DFT results

HfO2 on In2O3 (both amorphous), In atom (bonded to 5 O at 2.03 to 2.24 Å; 2.9 Å from the defect's centre; 2.5 Å into the amorphous In2O3 from the interface) at an O vacancy with added NH (charge +5; spin moment 1 μB; 1.3 Å into the amorphous In2O3 from the interface) in a stack
functional: HSE06 hybrid DFT
remark: one small model of the interface; includes a wider rearrangement of the stack; atoms move off their sites; the passivant doesn't stay bonded at the defect
ground-state IAO charge of In: 1.25 e

Ga1 P1, complex formed by O incorporated on the P sublattice and Te incorporated on the P sublattice, charge +1, spin 1/2, about C1 symmetry, nucleus: P with 4 Ga at 2.34 to 2.36 Å, 2.36 Å from the atom with the most spin
functional: HSE06 hybrid DFT
remark: this charge is never the stable one
atomic spin population (Voronoi partitioning): 0.052 electrons
local s-channel spin population (PAW-sphere projection): 0.004 electrons
p-orbital spin population in the atom's PAW sphere: 0.018 electrons
d-projected spin magnetization within the atom's PAW sphere: 0.004 electrons

a-SiOₓ (x = 1.5, Si44O66 model), one N2 molecule, most stable location in one simulation box, center-to-nearest-atom distance in undisturbed glass: 3.29 Å, shortest contact: N···O 3.18 Å
functional: r2SCAN+rVV10
remark: not checked against measurements; the glass is a bond-switching model
solution energy E_sol (gas-phase reference, negative = bound): -0.33 eV
zero-point correction to the dissolution energy: 0.02 eV

hexagonal La2O3, vanadium incorporated on the La sublattice, charge +1, spin 1/2, about Cs symmetry, nucleus: La with 7 O at 2.32 to 2.73 Å, 3.39 Å from the atom with the most spin
functional: HSE06 hybrid DFT
remark: hardly checked against measurements for such a metal; the isotropic part lacks core polarization
¹³⁹La isotropic hyperfine coupling constant: 42.6 MHz
b(¹³⁹La) (A∥ = a_iso + 2b): 2.16 MHz

ZnF2 (101) surface, reaction Zn* + 2 F* + 2 Hhfac(g) → Zn vacancy + Zn(hfac)2(g) + 2 HF(g) at a top Zn atom (originally bonded to 5 F), surface unit cell of 1.32 nm²
functional: ωB97M-V//r2SCAN+rVV10
remark: r2SCAN+rVV10 missed its lab check on which materials etch; a structure isn't fully relaxed
overall energy of reaction per atom etched: 2.28 eV

anion-site Se-doped P21/c monoclinic ZrO2 at 3.12% of anion sites, Zr32O62Se2 periodic cell, no epitaxial constraint, relaxed lattice
functional: r2SCAN+rVV10
β angle: 98.6 degrees
volume/cation: 35.48 Å³

interstitial O near the interface of orthorhombic HfO2(100) on amorphous SiO2, 1.2 Å into the amorphous SiO2 from interface 1, bonded to 2 O at charge +2, bonded to 1 Hf + 1 Si at charge -2
functional: HISS
remark: one site in one model; not converged with the cell's size; the same calculation in HSE06 missed its lab check
E(0/-2) − Ev, orthorhombic HfO2: 3.10 eV

rutile GeO2 in P42/mnm, interstitial Mn
functional: DD-RSH-CAM
remark: a lower state may be missing; less sure for a partly filled d or f shell; a charge may not be stable; the host's gap may be too wide; this method missed its lab check
(+4/+3) level relative to the valence band maximum: 0.68 eV
(+4/+3) level's depth below the conduction band minimum: 4.51 eV

rutile SnO2 in No. 136, Cd incorporated on the Sn sublattice, total spin moment of 1 μB in the -1 charge state and 0 μB in the -2 charge state
functional: DD-r2SCAN
remark: such values missed their lab check
vertical emission energy for radiative electron capture at charge state -1: 1.57 eV
vertical absorption energy for exciting an electron from the defect at charge -2 to the conduction band: 2.90 eV
vertical PL energy, valence band hole captured by the defect at q = -2: 1.08 eV
vertical excitation energy from the VBM to the defect level, initial charge state -1: 2.42 eV

GeSe2 glass, reaction Se-Se + CH3OH → Se-OCH3 + H-Se of one molecule with one Se-Se bond, lowest identified by screening such bonds
functional: r2SCAN+rVV10
remark: barely checked against measurements; a learned potential made the glass; probably about 0.2 eV too low, to judge by coupled cluster on molecules; a higher saddle may lie on the way
ETS (vs. free gas + empty glass): 1.30 eV

Mo on the Si site at the (112)[1-10] symmetric tilt grain boundary in C11b WSi2, solute coverage of one atom per 0.82 nm²
functional: RPBE
remark: not checked against measurements
Rice-Wang strengthening energy per solute atom (positive = strengthening, negative = embrittling), solute in its most stable site on either fracture surface: 0.12 eV

gas-phase protolysis Ru(CH3)Cp(CO)2 + HCOOH → Ru(HCOO)(CH3)(CO)2 + CpH
functional: transition-state theory with Eckart tunneling on ωB97M-V//ωB97X-D3(BJ) (ωB97X-V for some structures)
remark: this method missed its lab check on rates; part of the path wasn't followed, so the barrier may be higher
log10(k∞/cm³ molecule⁻¹ s⁻¹) at 100 °C: -35.7
log10(k∞/cm³ molecule⁻¹ s⁻¹) at 200 °C: -31.3
log10(k∞/cm³ molecule⁻¹ s⁻¹) at 300 °C: -28.4
log10(k∞/cm³ molecule⁻¹ s⁻¹) at 400 °C: -26.3

SiH3Cl(a) → SiH2Cl(a) + H(a) on Si-terminated Mo3Si(110) predosed to a coverage of 5.9 I atoms/nm², 1.35 nm² surface supercell
functional: optB88-vdW//rev-vdW-DF2
remark: the same calculation in rev-vdW-DF2 missed its lab check on clean surfaces' barriers; the layer rearranges into a higher form than its reference, and a lower one may exist; getting through the layer probably has a higher barrier; it binds differently on the clean surface
difference in gas-referenced transition-state energy between the covered and clean surfaces (covered − clean): 1.90 eV

aqueous acid etch step on an oxidized Zr nitride surface (cluster Zr(OH)3-NH2, Zr-N bond hydrolyzed with H3O⁺), 3 extra explicit H2O, [etchant] = 1 M, hydrolysis pathway
functional: LC-ωPBE-D3(BJ)/SMD//B3LYP-D4
remark: this method missed its lab check; the metal has fewer neighbors than in many solids, so may react far more easily than its film; the metal may hold too few waters; ωB97M-V's barriers on metals are below measured ones
largest free energy barrier at 25 °C measured from the reactants or any preceding minimum: 54.6 kJ mol⁻¹

α-quartz SiO2(0001), bare surface closed by siloxane (Si–O–Si) bridges, with HCl added at 3.5 per nm², recoil ejection of H from the surface, H recoil perpendicular to and away from the surface, outermost site, 1 H–O surface bond, cell area 1.44 nm², 0 K
functional: PBEsol on r2SCAN geometries
remark: not checked against measurements
single-point removal energy of neutral H with no geometry optimization: 5.72 eV

Ge in No. 227, O_i at the core of the undissociated screw dislocation, Burgers vector 1/2⟨110⟩, line along ⟨110⟩, core structure: glide set, reconstructed with a double period, one defect per 16.1 Å of line
functional: r2SCAN meta-GGA
shortest interatomic distance from O in the bulk crystal (charge state 0): 1.77 angstrom
net charge on the oxygen atom from Löwdin population analysis, for the bulk defect with total charge 0: -0.75 e
relaxation volume Ω_rel in the bulk for charge state 0: 13.6 Å³